Computed values

[PET-OMAD-S (machine-learned potential)] ordered Sn0.5Si0.5PbO4 [No. 65]: lowest zone-center optical phonon frequency (negative if imaginary) = 60.36 cm⁻¹
[rVV10] MgAg2SnS4 [No. 111]: lowest zone-center optical phonon frequency (negative if imaginary) = 21.03 cm⁻¹
[r²SCAN] stannite-type Cu2ZnGeSe4, -2.4% uniaxial deformation along [100]: lowest zone-center optical phonon frequency (negative if imaginary) = 62.10 cm⁻¹
[r²SCAN] In3P2Sb [No. 115]: lowest zone-center optical phonon frequency (negative if imaginary) = 32.63 cm⁻¹